{"compound": "t-phase Hf0.5Zr0.5O2 (space group P42/nmc) with 6.25 cation% Sr and 12.5 cation% Nb", "system": "fully relaxed, single Hf13Zr13Nb4Sr2O64 SQS", "method": "r²SCAN+rVV10", "remark": "not checked against measurements; the tetragonal cell is distorted, and is tetragonal only on average", "Hill bulk modulus, BH [GPa]": 154, "isotropic aggregate shear modulus, (GV + GR)/2 [GPa]": 53}